First-principles data

Calculations on the (110) surface of GaNi2Ta [Fm-3m, #225] (thickness t = 10.4 Å) with LDA yield a computed bandgap of 0.00 eV. With HSE12s, we obtain for NiB4 [R-3m, #166] a density of states N(E) averaged over approximately EF ± 0.2 eV of 0.103 states/eV per atom. With PBEsol+SOC, we obtain for the (101) surface of Ni2PdPtFe2 [P4/mmm, #123] (thickness t = 5.1 Å) an electron work function of 4.70 eV. With PBEsol, we obtain for Co substituting for Cu in Cu2CdSnSeTe3 [Cm] (1 in 8) a density of states N(E) averaged over approximately EF ± 0.4 eV of 0.214 states/eV per atom, a near-EF spin polarization of -34.34 %, a total spin moment ms of the cell of 2.091 Bohr magnetons and a largest atomic spin magnetic moment of 1.609 Bohr magnetons. With rMS-RPBEl, we obtain for the (11-20) surface of ZrSrPI [R3m, #160] (thickness t = 6.0 Å) a computed bandgap of 0.00 eV. With r2SCAN+SOC, we obtain for the (101) surface of RhNb2 [I4/mcm, #140] (thickness t = 4.0 Å) (remark: doubtful: it includes the strain energy of another functional's geometry) a surface energy σ of 2.37 J/m2. With HSE06, we obtain for Ti2HfSiO8 [Imm2, #44] a volume of 10.2 Å3/atom. Calculations on a Pt_Pd center in Pd2HfTe6 [P-3m1, #164] (substitution level 1/8) with PET-MAD-S 1.6 (machine-learned potential) (remark: doubtful: it includes the strain energy of another functional's geometry) yield a substitutional energy of -0.35 eV.